DFT (PBE) run on NaFe₃AlSi [Immm] finished: theoretical k-mesh bandgap (can be wider than the actual bandgap, values under 0.1 eV given as 0) = 0.00 eV
DFT-LDA run on hcp cadmium [P6₃/mmc] finished: D(E) averaged from about 0.2 eV below to about 0.2 eV above EF = 0.210 states/eV per atom, Fermi-surface average of vF = 13.81 10⁵ m/s